1. SiO2 on Si(001) under 1.5% biaxial tension, Si atom (bonded to 3 Si at 2.35 to 2.52 Å; 2.1 Å from the defect's centre; 8.6 Å into the Si from the interface) at a Si vacancy (charge 0; 7.6 Å into the Si from the interface) in a stack: HSE06 ΔSCF (remark: atoms' shifts narrowly missed their lab check; one small model of the interface; the frozen core made Si's shifts 12% too large in test molecules) Si 2p CLS vs. the average BE inside defect-free Si 0.21 eV
2. a-HfO2 on monolayer WSe2, Se atom (bonded to 3 W at 2.49 to 2.51 Å; 3.5 Å from the defect's centre; 1.4 Å into the monolayer WSe2 from the other interface) at a Se vacancy (charge -2; 1.6 Å into the monolayer WSe2 from the interface) in a stack: PBEsol ΔSCF on HSE06+D3(BJ) geometries (remark: atoms' shifts narrowly missed their lab check; one small model of the interface) Se 3d core-level shift relative to the same atom in the defect-free structure -0.84 eV, contribution of initial-state effects to the selenium 3d XPS shift compared with the same atom without the defect -0.93 eV, core-hole screening contribution to the Se 3d shift with respect to the same atom in the absence of the defect 0.09 eV
3. clean α-Al2O3(1-102) surface, etch step *OH + *OH → *O + H2O(g) (H2O forming from OH and a neighbouring OH; once the site has reacted with 2 HCl), simulation cell of 1.22 nm²: r2SCAN+rVV10 O-H distance at the transition state (a bond that the reaction forms) 1.13 Å, oxygen–hydrogen separation in the transition state for the bond that breaks 1.38 angstrom, O-Al distance at the transition state (a bond that the reaction breaks, shortest of 3) 1.86 Å, O-Al distance at the transition state (a bond that the reaction breaks, longest of 3) 2.92 Å, ν_imag(TS) (lower bound) 650 cm-1
4. zinc-blende GaAs (F-43m), As on Ga's site next to Te on As's site, charge 0, spin 1/2, about C3v symmetry, nucleus: As with 4 Ga at 2.45 to 2.46 Å, 6.15 Å from the atom with the most spin, mean of 6 alike: DD-PBE0 on HSE06 geometries spin-up minus spin-down electron count in the atom's Voronoi cell 0.006 electrons
5. amorphous HfO2 with 6.7 F per nm², ligand transfer F* + HI → I* + HF, which hands I to a top Hf atom (originally bonded to 5 F and 1 O), 1.19 nm² cell: ωB97M-V//r2SCAN+rVV10 (remark: not checked against measurements; one patch of a glass that a learned potential made; the surface is metastable, as it has a lower form) energy of the most strongly bound state found relative to the separated reactants -0.68 eV, reaction energy from the strongest-bound state located to the separated products 0.90 eV
6. diamond cubic silicon, substitutional S complexed with an O interstitial defect, most stable geometry for each charge state: DFT-HSE06 (remark: a charge isn't stable at this strain) thermodynamic transition level +2/+1 above the valence band edge for -2% biaxial strain on (001), in the most stable defect orientation 0.371 eV
7. bare α-quartz SiO2(0001), closed by siloxane bridges, etch step (*O)2SiF2 + HCl(g) → (*O)SiClF2 + *OH (HCl breaking the Si-O back bond; once the site has reacted with 2 HF), 1.44 nm² cell: rev-vdW-DF2//r2SCAN+rVV10 (remark: r2SCAN+rVV10 missed its lab check on barriers) activation energy from the adsorbed state 1.12 eV, saddle-point energy relative to the separated-reactant asymptote 0.91 eV, activation energy of the reverse reaction 0.74 eV, overall energy barrier (largest rise from any state to a later one) 1.12 eV
8. zincblende indium phosphide, In-on-P antisite, charge +2, spin 1, about C3v symmetry, nucleus: P with 4 In at 2.54 to 2.59 Å, 3.99 Å from the atom with the most spin, mean of 3 alike: r2SCAN on HSE06 geometries (remark: the ground state is unsure; the isotropic part lacks core polarization) isotropic hfcc a(³¹P) 28.7 MHz, b(³¹P) (A∥ = a + 2b) 8.46 MHz